DFT results

formula; symmetry; system; functional; mean binding energy of H in the voids [eV]; swelling on filling with H [%]; theoretical band gap once filled with H [eV]
ZrW2O8 (zirconium tungsten oxide); C2/c, #15; element: H; HSE; -0.31; -1.4; 0.48